compound, system, theory, remark, result
the Ru adatom on hcp Ru(10-10), "ideal cut, lowest-energy termination", PBEsol, not checked against measurements, energy of formation relative to the bulk 0.88 eV
ring-C6 adsorbed on Mo(321), ring-C6: a ring of bare carbon atoms, optB88-vdW//rev-vdW-DF2, the same calculation in rev-vdW-DF2 missed its lab check, E_form using CH4 gas and H2 gas as references 8.58 eV